r2SCAN meta-GGA gives the Ca-Mg-Sn compound Ca$_3$Mg$_4$Sn$_4$ (Immm) an electron occupation of the 5s subshell per tin atom of 1.7, a centroid of the occupied Sn 5s PDOS (E$_F$ = 0) of -7.72 eV, an electron occupation of the 5p subshell per tin atom of 4.3 and a centroid of the occupied Sn 5p PDOS (E$_F$ = 0) of -2.34 eV.

r2SCAN meta-GGA gives Ba2MgIn3 (Cm) an electron occupation of the 5p subshell per barium atom of 6.0, a centroid of the occupied Ba 5p PDOS (E$_F$ = 0) of -13.94 eV, an electron occupation of the 5s subshell per indium atom of 1.4, a centroid of the occupied In 5s PDOS (E$_F$ = 0) of -5.24 eV, an electron occupation of the 5p subshell per indium atom of 2.8 and a centroid of the occupied In 5p PDOS (E$_F$ = 0) of -1.61 eV.

r²SCAN+rVV10 gives NaCHN4·H2O (Pmma) an electron occupation of the 1s subshell per hydrogen atom of 0.5 and a normalized first moment of the occupied H 1s projected density of states about the VBM of -6.07 eV.

r2SCAN meta-GGA gives the La-Au-Ga compound La$_4$AuGa (P2$_1$/m) an electron occupation of the 4s subshell per gallium atom of 1.2, a centroid of the occupied Ga 4s PDOS (E$_F$ = 0) of -5.82 eV, an electron occupation of the 4p subshell per gallium atom of 2.1 and a centroid of the occupied Ga 4p PDOS (E$_F$ = 0) of -1.31 eV.

r2SCAN meta-GGA gives Sr2InReN4 (P-1) an electron occupation of the 5s subshell per indium atom of 1.5, a normalized first moment of the occupied In 5s projected density of states about the VBM of -3.43 eV, an electron occupation of the 5p subshell per indium atom of 1.2, a normalized first moment of the occupied In 5p projected density of states about the VBM of -2.53 eV, an electron occupation of the 5d subshell per rhenium atom of 4.3 and a normalized first moment of the occupied Re 5d projected density of states about the VBM of -4.88 eV.

r2SCAN meta-GGA gives the La-Ir-Ga compound La$_3$Ir$_2$Ga$_3$ (C2/m) an electron occupation of the 5d subshell per lanthanum atom of 2.1, a centroid of the occupied La 5d PDOS (E$_F$ = 0) of -2.52 eV, an electron occupation of the 4f subshell per lanthanum atom of 0.2, a centroid of the occupied La 4f PDOS (E$_F$ = 0) of -1.80 eV, an electron occupation of the 5d subshell per iridium atom of 8.0 and a centroid of the occupied Ir 5d PDOS (E$_F$ = 0) of -2.90 eV.

r2SCAN meta-GGA gives the Y-Pt-In compound Y$_2$PtIn$_8$ (P4/mmm) an electron occupation of the 5p subshell per indium atom of 2.0 and a centroid of the occupied In 5p PDOS (E$_F$ = 0) of -3.44 eV.

r²SCAN+rVV10 predicts that SbCl$_5$ (antimony(V) chloride) (P6$_3$/mmc) has an electron occupation of the 5s subshell per antimony atom of 1.3, a normalized first moment of the occupied Sb 5s projected density of states about the VBM of -10.30 eV, an electron occupation of the 5p subshell per antimony atom of 2.1, an electron occupation of the 3p subshell per chlorine atom of 5.3 and a normalized first moment of the occupied Cl 3p projected density of states about the VBM of -1.41 eV.

r²SCAN+rVV10 predicts that Cs(C$_2$HO$_4$)(C$_2$H$_2$O$_4$)·2H$_2$O (P$\bar{1}$) has an electron occupation of the 2p subshell per oxygen atom of 4.8 and a normalized first moment of the occupied O 2p projected density of states about the VBM of -3.60 eV.

r2SCAN meta-GGA predicts that the V-Zn-Ga compound VZnGa (P4/nmm) has an electron occupation of the 4p subshell per gallium atom of 2.8 and a centroid of the occupied Ga 4p PDOS (E$_F$ = 0) of -3.51 eV.

r²SCAN+U predicts that AlTiV2O6 (R3) has an electron occupation of the 3p subshell per aluminum atom of 0.6, a normalized first moment of the occupied Al 3p projected density of states about the VBM of -6.64 eV, an electron occupation of the 3d subshell per titanium atom of 2.0, a normalized first moment of the occupied Ti 3d projected density of states about the VBM of -5.32 eV, an electron occupation of the 3d subshell per vanadium atom of 3.2 and a normalized first moment of the occupied V 3d projected density of states about the VBM of -2.18 eV.

r2SCAN meta-GGA gives Zn5Al3 (R-3m) an electron occupation of the 3d subshell per zinc atom of 10, a centroid of the occupied Zn 3d PDOS (E$_F$ = 0) of -7.95 eV, an electron occupation of the 3p subshell per aluminum atom of 2.8 and a centroid of the occupied Al 3p PDOS (E$_F$ = 0) of -4.52 eV.

r2SCAN meta-GGA gives Ba3Zn2Ga3 (C2/m) an electron occupation of the 5p subshell per barium atom of 6.0, a centroid of the occupied Ba 5p PDOS (E$_F$ = 0) of -14.04 eV, an electron occupation of the 3d subshell per zinc atom of 10, a centroid of the occupied Zn 3d PDOS (E$_F$ = 0) of -7.57 eV, an electron occupation of the 4s subshell per gallium atom of 1.7 and a centroid of the occupied Ga 4s PDOS (E$_F$ = 0) of -5.72 eV.

r2SCAN meta-GGA gives LaRuAsF (P4/nmm) an electron occupation of the 5d subshell per lanthanum atom of 1.5, a centroid of the occupied La 5d PDOS (E$_F$ = 0) of -3.82 eV, an electron occupation of the 4f subshell per lanthanum atom of 0.2, a centroid of the occupied La 4f PDOS (E$_F$ = 0) of -2.67 eV, an electron occupation of the 4d subshell per ruthenium atom of 7.4 and a centroid of the occupied Ru 4d PDOS (E$_F$ = 0) of -2.65 eV.

r2SCAN meta-GGA predicts that LiTeF5 (Cc) has an electron occupation of the 5s subshell per tellurium atom of 1.6, a normalized first moment of the occupied Te 5s projected density of states about the VBM of -7.16 eV, an electron occupation of the 5p subshell per tellurium atom of 1.5, a normalized first moment of the occupied Te 5p projected density of states about the VBM of -4.31 eV, an electron occupation of the 2p subshell per fluorine atom of 5.6 and a normalized first moment of the occupied F 2p projected density of states about the VBM of -2.79 eV.

r²SCAN+U gives the cerium uranium oxide Ce$_2$U$_3$O$_{10}$ (P$\bar{1}$) an electron occupation of the 5d subshell per cerium atom of 1.3, a centroid of the occupied Ce 5d PDOS (E$_F$ = 0) of -4.94 eV, an electron occupation of the 4f subshell per cerium atom of 1.0, a centroid of the occupied Ce 4f PDOS (E$_F$ = 0) of -1.49 eV, an electron occupation of the 6d subshell per uranium atom of 1.4 and a centroid of the occupied U 6d PDOS (E$_F$ = 0) of -5.29 eV.

r2SCAN meta-GGA predicts that the Ca-Ni-Sn compound Ca$_3$Ni$_2$Sn$_3$ (C2/m) has an electron occupation of the 3d subshell per nickel atom of 9.0, a centroid of the occupied Ni 3d PDOS (E$_F$ = 0) of -1.78 eV, an electron occupation of the 5s subshell per tin atom of 1.7, a centroid of the occupied Sn 5s PDOS (E$_F$ = 0) of -7.44 eV, an electron occupation of the 5p subshell per tin atom of 3.5 and a centroid of the occupied Sn 5p PDOS (E$_F$ = 0) of -2.41 eV.

r2SCAN meta-GGA gives KHSeO$_3$ (potassium biselenite) (P$\bar{1}$) an electron occupation of the 2p subshell per oxygen atom of 4.9 and a normalized first moment of the occupied O 2p projected density of states about the VBM of -2.55 eV.

r2SCAN meta-GGA gives LiO2 (Immm) an electron occupation of the 2p subshell per oxygen atom of 4.2 and a centroid of the occupied O 2p PDOS (E$_F$ = 0) of -4.74 eV.

r2SCAN meta-GGA predicts that potassium ferricyanide (K$_3$Fe(CN)$_6$), 1M polytype has an electron occupation of the 2p subshell per nitrogen atom of 3.7 and a normalized first moment of the occupied N 2p projected density of states about the VBM of -2.75 eV.

r2SCAN meta-GGA gives Ti$_8$Zn$_2$C$_3$N$_3$ (P$\bar{3}$m1) an electron occupation of the 3d subshell per titanium atom of 2.7, a centroid of the occupied Ti 3d PDOS (E$_F$ = 0) of -2.91 eV, an electron occupation of the 3d subshell per zinc atom of 9.9, a centroid of the occupied Zn 3d PDOS (E$_F$ = 0) of -6.91 eV, an electron occupation of the 2p subshell per carbon atom of 3.4 and a centroid of the occupied C 2p PDOS (E$_F$ = 0) of -3.37 eV.

r²SCAN+rVV10 predicts that LaBi2Cu2O4S2 (I4/mmm) has an electron occupation of the 3p subshell per sulfur atom of 4.9 and a centroid of the occupied S 3p PDOS (E$_F$ = 0) of -3.44 eV.

r²SCAN+rVV10 predicts that C$_{12}$H$_9$AuCl$_3$N$_3$ (P$\bar{1}$) has an electron occupation of the 5d subshell per gold atom of 9.0, a normalized first moment of the occupied Au 5d projected density of states about the VBM of -4.42 eV, an electron occupation of the 2p subshell per carbon atom of 2.7, a normalized first moment of the occupied C 2p projected density of states about the VBM of -5.32 eV, an electron occupation of the 2p subshell per nitrogen atom of 3.2 and a normalized first moment of the occupied N 2p projected density of states about the VBM of -5.96 eV.

r2SCAN meta-GGA gives the Sr-Y-Ru compound SrY$_3$Ru (Pmma) an electron occupation of the 4d subshell per yttrium atom of 2.0, a centroid of the occupied Y 4d PDOS (E$_F$ = 0) of -1.44 eV, an electron occupation of the 4d subshell per ruthenium atom of 7.5 and a centroid of the occupied Ru 4d PDOS (E$_F$ = 0) of -2.28 eV.